Compound, Space group, Case, Theory, Remark, Seebeck coefficient α for a doping density of 1e+18/cm³ at room temperature [uV/K], Seebeck coefficient α for a doping density of 1e+19/cm³ at room temperature [uV/K], Seebeck coefficient α for a doping density of 1e+20/cm³ at room temperature [uV/K], Seebeck coefficient α for a doping density of 1e+21/cm³ at room temperature [uV/K]
Ca4O3F2, C2/m, valence-band holes, HSE06 + SOC, -, 668, 470, 276, 119
Th(NO3)2(OH)2·2H2O, C2/c, valence-band holes, r2SCAN + SOC, "The holes are so heavy that they may hop rather than move in bands, which the calculation assumes", 804, 605, 406, 203
Sc(NH3)Br3, P-1, valence-band holes, r2SCAN + SOC, -, 581, 384, 196, 50
hafnon (HfSiO4), -, valence-band holes, HSE06 + SOC, -, 636, 438, 244, 100